Computed values

1. hydroxylated monoclinic ZrO2(-111), with 4.5 bridging OH per nm², carrying the product of Ru(chd)(CO)3 → Ru(chd)(CO)2* + CO, reaction Ru(chd)(CO)2* + H2 → RuH(CO)2(chd·H)*, slab cell with a surface area of 1.33 nm²: r2SCAN+rVV10 (remark: other bonds change too; the path runs on past a lower product; the reference surface relaxed to a lower form) length of the new H-C bond in the product 1.18 Å, length of the new Ru-H bond in the product 1.58 Å
2. AlN(0001), with NH2 on three in four of the top Al atoms and NH3 on the rest, carrying the product of Mo(cht)(CO)3 → Mo(cht)(CO)2* + CO, reaction Mo(cht)(CO)2* + H2 → MoH(CO)2(cht·H)* (and then MoC9H10O2 leaves to the gas), slab cell with a surface area of 1.00 nm²: r2SCAN+rVV10 (remark: the polar slab has an unscreened field) length of the new H-C bond in the product 1.16 Å, length of the new Mo-H bond in the product 1.73 Å
3. (0001)-oriented hexagonal La2O3 with a hydroxyl-terminated surface carrying 10.0 OH sites per nm², reaction O-H* + Ru(dmbd)(CO)3 → O-Ru(CO)3(dmbd·H)* (Ru(dmbd)(CO)3 = tricarbonyl(2,3-dimethylbutadiene)ruthenium), slab cell with a surface area of 1.20 nm²: r2SCAN+rVV10 (remark: other bonds change too; the slab has a lower form; the surface has many forms, and lower ones may exist) length of the new H-C bond in the product 1.11 Å, length of the new Ru-O bond in the product 1.97 Å
4. non-crystalline Al2O3 (OH coverage 7.2 nm⁻²) carrying the Ru(chd)(CO)2* fragment of Ru(chd)(CO)3 → Ru(chd)(CO)2* + CO, reaction Ru(chd)(CO)2* + H2 → RuH(CO)2(chd·H)* (and then RuC8H10O2 leaves to the gas), slab cell with a surface area of 1.11 nm²: r2SCAN+rVV10 (remark: one patch of a glass that a learned potential made; the path runs on past a lower product; the slab has a lower form) length of the new H-C bond in the product 1.19 Å, length of the new Ru-H bond in the product 1.59 Å
5. TiN(111), with a full layer of O in the places of the next N, and H on one O in three, reaction O-H* + Ru(PhEt)(Et-chd) → O-Ru(Et-chd)(PhEt·H)* (Ru(PhEt)(Et-chd) = (1-ethyl-1,4-cyclohexadiene)(ethylbenzene)ruthenium), 0.93 nm² cell: r2SCAN+rVV10 (remark: the path runs on past a lower product) length of the new H-C bond in the product 1.17 Å, length of the new Ru-O bond in the product 2.21 Å
6. Si(100)-(2×1), with one H on each dimer atom, carrying the product of Ru(PhEt)(Et-chd) → Ru(PhEt)* + Et-chd, reaction RuH(PhEt)* + H2 → RuH2(PhEt·H)*, slab cell with a surface area of 1.18 nm²: r2SCAN+rVV10 (remark: the path runs on past a lower product; the precursor's own reaction is doubtful) length of the new H-C bond in the product 1.16 Å, length of the new Ru-H bond in the product 1.68 Å
7. amorphous RuO2 film on Ru(0001) bearing 3.8 OH/nm² (model of the native oxide on Ru), reaction O-H* + hexyne → O-(hexyne·H)* (hexyne = 3-hexyne), slab cell with a surface area of 1.57 nm²: r2SCAN+rVV10 (remark: a structure isn't fully relaxed; one patch of a glass that a learned potential made; other bonds change too) length of the new H-C bond in the product 1.09 Å, length of the new C-O bond in the product 1.34 Å
8. β-Si3N4(0001) with 6.0 OH and 6.0 NH per nm², reaction O-H* + Mo(PhEt)2 → O-Mo(PhEt)(PhEt·H)* (Mo(PhEt)2 = bis(ethylbenzene)molybdenum), 1.50 nm² cell: r2SCAN+rVV10 (remark: the slab has a lower form) length of the new H-C bond in the product 1.09 Å, length of the new Mo-O bond in the product 2.28 Å
9. Si0.5Ge0.5(100)-(2×1), with one H on each dimer atom, reaction Si-H* + Ru(dmbd)(CO)3 → Si-Ru(CO)3(dmbd·H)* (Ru(dmbd)(CO)3 = tricarbonyl(2,3-dimethylbutadiene)ruthenium), 1.22 nm² cell: r2SCAN+rVV10 (remark: one random arrangement of the alloy) length of the new H-C bond in the product 1.13 Å, length of the new Ru-Si bond in the product 2.52 Å
10. amorphous InGaZnO4 with 6.9 OH per nm², reaction O-H* + Ru(dmbd)(CO)3 → O-Ru(CO)3(dmbd·H)* (Ru(dmbd)(CO)3 = tricarbonyl(2,3-dimethylbutadiene)ruthenium), 1.16 nm² cell: r2SCAN+rVV10 (remark: one patch of a glass that a learned potential made; the slab has a lower form) length of the new H-C bond in the product 1.11 Å, length of the new Ru-O bond in the product 2.03 Å